| Compound | Space group | System | Theory | Remark | Result |
|---|---|---|---|---|---|
| gas-phase reaction Ti(C5Me5)(OH)3 → Ti(C5Me5)(OH)2 + OH | - | - | PBE0-D3(BJ) | - | Ti-O distance to the leaving ligand in the reactant 1.854 Å; total Wiberg-Mayer bond order to the leaving ligand 0.88; relaxed force constant of the bond that breaks 303 N/m; Bader charge on the leaving ligand in the reactant -0.62 e; electronic dissociation energy to unrelaxed fragments 455 kJ/mol |
| the aqueous cleavage of the Si-O bond of Si(OH)2-O in the ring Si(OH)2O(Si(OH)2O)3 (a cluster model of SiO2) by water (helped by H3PO4) | - | 3 further explicit waters, etchant at 1 mol/L, associative path | LC-ωPBE-D3(BJ)/SMD//B3LYP-D4 | this method missed its lab check | Gibbs energy barrier at 25 °C (largest rise from the reactants or any minimum reached first) 74.6 kJ/mol; log10 of the Eyring rate per bond in s⁻¹ (25 °C, 1 mol/L of etchant) -0.3 |
| unimolecular decomposition of SiF2ClI(g) to SiF2I(g) and Cl(g) | - | - | ωB97M-V//ωB97X-D3(BJ) | not checked against measurements | bond dissociation energy at 0 K 4.84 eV |
| amorphous In-Ga oxide (In:Ga = 3:1) | - | O atom (bonded to 2 In and 2 Ga; 3.93 Å from the defect) at interstitial H (charge -1; as a hydroxyl; nearest metals In at 2.5 Å, In at 2.7 Å, In at 2.7 Å, In at 2.7 Å and In at 2.8 Å) | DFT (r2SCAN) | not checked against measurements; a learned potential made the glass; it may ionize in a larger cell; metals trap two of the electrons, and in HSE06 such forms are almost never as stable as charge +1; without the cell's charged background, about 0.2 eV higher per unit of positive charge; with the core hole its sign may differ | initial-state O 1s binding-energy shift (relative to its element's mean in the defect-free film) 0.43 eV; initial-state O 1s binding-energy shift (relative to the same atom without the defect) -0.31 eV |
| CaF2 (111) surface | - | reaction Ca(acac)* + F* + Sn(acac)2(g) → Ca(acac)2* + SnF(acac)(g) at a top Ca atom (originally bonded to 7 F), 1.52 nm² cell | ωB97M-V//r²SCAN+rVV10 | not checked against measurements; crowded by its periodic images | reaction energy of the ligand's uptake 0.14 eV |
| vitreous Zr2Al2O7 | - | reaction Al-O + NH3 → Al-NH2 + H-O of one molecule with one Al-O bond, at one 1.85 Å bond picked as typical, with the attacked Al bonded to 6 O, and the leaving O to 2 Al and 1 Zr at angles of 111° and 114° to the bond | rev-vdW-DF2 on r²SCAN+rVV10 geometries | barely checked against measurements; a learned potential made the glass; other bonds change too; probably about 0.2 eV too low, to judge by coupled cluster on molecules; the search is unsure in glasses with a metal; the attacked bond doesn't fully break | transition-state energy (relative to the free gas and the empty glass) 2.70 eV; activation barrier (from the molecule's lowest state beside the bond) 0.28 eV |
| combined attack of HF and H3O⁺ on an YF2(H2O)-OY(OH)2(H2O) cluster representing Y2O3 with Y–O bond rupture in aqueous medium | - | 3 further explicit waters, etchant at 1 mol/L, its parts already together, a path on which the metal first binds the new group | LC-ωPBE-D3(BJ)/SMD//B3LYP-D4 | this method missed its lab check; the metal has fewer neighbors than in many solids, so may react far more easily than its film; the metal may hold too few waters; ωB97M-V's barriers on metals are below measured ones; forms with a further bridge, which can be much lower, were left out | Gibbs energy barrier at 25 °C (largest rise from the reactants or any minimum reached first) 38.1 kJ/mol; log10 of the Eyring rate per bond in s⁻¹ (25 °C, 1 mol/L of preassociated etchant) 6.1 |
| gallium nitride (GaN) | P6_3mc | Si on N's site at the inversion domain boundary of the type IDB* on (10-10), charge -1 | PBEsol on r²SCAN geometries | not checked against measurements | segregation energy (on the site nearest the fault plane, negative if bound) 0.214 eV; segregation energy (on the lowest site near the fault, negative if bound) -0.012 eV |
| pristine molybdenum (110) substrate | - | C atom (bonded to 3 H and C) of intact adsorbed BuNH2, coverage 0.89 per nm² | r²SCAN on r²SCAN+rVV10 geometries | the hole is probably overscreened in this small cell | Bader charge of C (with the core hole, counting its charge) -1.11 e; adsorbate's gain of Bader electrons with the core hole (which overstates the charge transfer) 0.33 |
| AlH3(NEtMe2) adsorbed on hydroxylated α-Al2O3(0001), with 15.3 bridging OH per nm² | - | coverage 0.73 per nm², intact | r²SCAN+rVV10 | not checked against measurements | adsorption energy (negative if bound) -1.15 eV |
| Li adatom on free-standing monolayer 2H-WS2 | - | - | hybrid DFT (HSE06) | depends on the cell's size; not checked against measurements | formation energy when neutral (from bcc Li) 0.25 eV |
| the reaction TiBr4(g) + 8 SiH3Cl(g) → TiSi2(s) + 2 SiBr2(g) + 4 SiCl2(g) + 12 H2(g) | - | - | ωB97M-V with measured sublimation enthalpies and rev-vdW-DF2's formation energy of the solid | this method missed its lab check | reaction enthalpy at 298 K 6.96 eV |